DFT results

* Ta2PAsS6 (Cm, No. 8): r2SCAN electronic DOS in a window of about ±0.2 eV centered on the Fermi energy 0.417 states/eV per atom
* Mo4WAs4P (Cm, No. 8), (001) biaxial strain, ε = +2.4%: LDA electronic DOS in a window of about ±0.2 eV centered on the Fermi energy 0.470 states/eV per atom, ΔE vs. the undeformed cell 23.48 meV per atom, average of the two in-plane principal stresses (tension taken as positive) 9.628 GPa
* CrTaTe4, sheet: r2SCAN electronic DOS in a window of about ±0.2 eV centered on the Fermi energy 0.219 states/eV per atom, spin polarization around the Fermi energy -46.60 %, highest spin moment of any atom 3.000 μB
* PdNiSi2 (P21/m, No. 11): PBEsol electronic DOS in a window of about ±0.2 eV centered on the Fermi energy 0.305 states/eV per atom
* NiCo2Rh (Pmm2, No. 25): LDA electronic DOS in a window of about ±0.2 eV centered on the Fermi energy 1.118 states/eV per atom, spin polarization around the Fermi energy -34.28 %, highest spin moment of any atom 1.810 μB
* rock salt titanium nitride (Fm-3m, No. 225): PBE electronic DOS in a window of about ±0.2 eV centered on the Fermi energy 0.426 states/eV per atom, average Fermi velocity 7.005 10⁵ m/s
* PdSmCd (P-62m, No. 189): LDA (VWN) electronic DOS in a window of about ±0.2 eV centered on the Fermi energy 5.066 states/eV per atom, spin polarization around the Fermi energy 92.21 %, highest spin moment of any atom 5.609 μB
* Pt4GeSi3 (Pm, No. 6), uniaxial strain ε = -2% along [100]: PBEsol electronic DOS in a window of about ±0.2 eV centered on the Fermi energy 0.239 states/eV per atom, ΔE vs. the undeformed cell 3.798 meV per atom, applied uniaxial stress (σ > 0 for tension) -3.878 GPa
* Al2Mo3Nb3 (R32, No. 155), (0001) biaxial strain, ε = +1%: PBE electronic DOS in a window of about ±0.2 eV centered on the Fermi energy 0.931 states/eV per atom, ΔE vs. the undeformed cell 2.711 meV per atom, average of the two in-plane principal stresses (tension taken as positive) 2.647 GPa
* hcp copper: r2SCAN electronic DOS in a window of about ±0.2 eV centered on the Fermi energy 0.299 states/eV per atom, average Fermi velocity 10.73 10⁵ m/s
* NiSbSe4 (P2/m, No. 10), under biaxial strain of +2.25% in the (001) plane, other dimensions fixed: revPBE electronic DOS in a window of about ±0.2 eV centered on the Fermi energy 0.569 states/eV per atom, ΔE vs. the undeformed cell 6.640 meV per atom, average of the two in-plane principal stresses (tension taken as positive) 1.817 GPa
* NbV2CN2 (Pm, No. 6): PBEsol electronic DOS in a window of about ±0.2 eV centered on the Fermi energy 0.243 states/eV per atom